Calculated properties

## rhombohedral PtZnPb2O6 [R3]
PET-OMat-S (machine-learned potential) results
VRH shear modulus G: 14.25 GPa
Young's modulus (Voigt–Reuss–Hill average): 39.51 GPa
elastic stiffness constant C11: 152.8 GPa
elastic stiffness constant C12: 72.05 GPa
elastic stiffness constant C13: 26.38 GPa
elastic stiffness constant C33: 54.50 GPa